DFT results

SCAN predicts that CuAuMnGeSe4 in I-4 (remark: doubtful: it includes the strain energy of another functional's geometry) has an energy of mixing from Cu2MnGeSe4 and Au2MnGeSe4 in the I-42m structure of -1.869 meV/atom.